Crystal & System & Theory & Remark & CQ(¹¹⁵In) [MHz] & Integrated spin magnetization in the atom's Voronoi volume [electrons] \\
\hline
bixbyite indium oxide & complex of a titanium-for-indium substitution and a zinc-for-indium substitution, charge +1, spin 1/2, on the In site with 6 O at a mean 2.19 Å and the In site with 6 O at a mean 2.19 Å, about C1 symmetry, nucleus: In with 6 O at 2.15 to 2.19 Å, 2.16 Å from the atom with the most spin & DD-PBE0 on HSE06 geometries & a lower, rearranged state exists & -97.0 & -0.009 \\